Calculated properties

F2 adsorbed on GaN(0001), with NH2 on three in four of the top Ga atoms and NH3 on the rest (coverage 0.95 per nm², reacted: split into F (unbound) and F (on Ga), 1 F-F bond opened) was studied in HSE06-D3//r2SCAN+rVV10 (remark: not checked against measurements; the slab has an unscreened polarization field; other products may be lower), where its E_ads for reactive adsorption from the gas phase (negative if exothermic) equals -5.34 eV. Within r2SCAN+rVV10, adsorbed Si₂H₆ on Si(111):Cl with every surface Si site bearing one Cl (coverage 0.87 per nm², reacted: split into SiH3 (on Si) and SiH3Cl (with Cl from the surface, unbound), 1 Si-Si bond opened) (remark: not checked against measurements; other products may be lower) is found to have an E_ads for reactive adsorption from the gas phase (negative if exothermic) of -0.48 eV. HMDS on bare Ti(0001) (coverage 0.84 per nm², reacted: split into Si2C6H12N (on Ti) and 7 × H (on Ti), 6 C-H and 1 N-H bonds opened) was studied in vdW-DF2 (remark: the same calculation in r2SCAN+rVV10 missed its lab check; other products may be lower), where its E_ads for reactive adsorption from the gas phase (negative if exothermic) equals -5.58 eV. Within rev-vdW-DF2//r2SCAN+rVV10, trisilylamine adsorbed on bare β-Si3N4(0001) (coverage 0.67 per nm², reacted: split into Si3NH6 (on N and Si) and 3 × H (on Si), 3 Si-H bonds opened) (remark: not checked against measurements; the surface is metastable, as it has a lower form; other products may be lower) is found to have an E_ads for reactive adsorption from the gas phase (negative if exothermic) of -7.80 eV.